DFT results

We ran r2SCAN meta-GGA on Ta$_4$AuAlC$_2$ (space group P$\bar{6}$m2, no. 187) and found that its CIE L* is 77, its colour parameter a* is 2, its CIELAB yellow-blue coordinate b* is 9 and its CIELAB chroma C* is 9.
When Mg$_3$Rh$_3$CuGa$_2$ (space group P$\bar{6}$2m, no. 189) is calculated with r2SCAN meta-GGA, the CIE L* is 78, the colour parameter a* is 3, the CIELAB yellow-blue coordinate b* is 3 and the CIELAB chroma C* is 4.
When La2MgPt2Zn3 (space group Cm) is calculated with r2SCAN meta-GGA, the CIE L* is 79, the colour parameter a* is 0.00, the CIELAB yellow-blue coordinate b* is 0.00 and the CIELAB chroma C* is 1.
We ran r2SCAN meta-GGA on Y$_2$PtGe$_6$ (space group Amm2, no. 38) and found that its CIE L* is 80, its colour parameter a* is 1, its CIELAB yellow-blue coordinate b* is 3 and its CIELAB chroma C* is 3.